[HSE] lithium zirconium oxide (Cmmm, #65), (1 0 0) facet, 8.4 Å thin film: surface energy = 0.86 J/m²
[r²SCAN] Na5HCl3F (Cm, #8): density = 2.158 g/cm³, mean distance to the nearest neighbour = 2.486 Å, lattice constant a = 12.44 Å, lattice constant b = 3.696 Å, lattice constant c = 9.187 Å, β of the conventional cell = 118.4 °
[r2SCAN+D3(BJ)] CsIn5S8 (C2/m, #12), neutral S monovacancy (site 2 of 4), 28-site supercell, all Δμ = 0 relative to the elemental phases: formation energy = 2.54 eV
[r²SCAN] sodium trifluorocuprate (Pnma, #62): volume = 11.6 Å³ per atom
[SCAN+rVV10] brownmillerite-type C2A, Ag replacing Ca, 1/8 substitution: net spin moment of the cell = 1 μB, largest spin moment on one atom = 0.409 μB
[GGA-PBEsol] Hf3FeCo2 (P-3m1, #164): density of states within about 0.4 eV of the Fermi level = 0.766 states/eV per atom, spin polarisation near the Fermi level = 11.66 %, largest spin moment on one atom = 0.887 μB
[r²SCAN] Mo3Al8 (C2/m, #12), Sn replacing Al (site 2 of 4), 1/24 substitution: lattice constant a = 9.208 Å, lattice constant b = 3.647 Å, lattice constant c = 10.10 Å, mean distance from the doped site to its 12 nearest neighbours = 2.838 Å, change in volume per atom = 1.488 %
[SOGGA11] karrooite (magnesium dititanate) (Cmcm, #63), Ga replacing Mg, 25% Ga substitution (remark: doubtful): net spin moment of the cell = 0.311 μB, largest spin moment on one atom = 0.046 μB